DFT results

Calculations on orthorhombic CaAg2TeSe4 in Imma, orthorhombic with HSE03 yield a density of states within about 0.4 eV of the Fermi level of 0.248 states/eV per atom.

Calculations on rhombohedral Pd2Sn4Sb in R-3m, rhombohedral with r2SCAN+rVV10 yield a density of states within about 0.4 eV of the Fermi level of 0.445 states/eV per atom.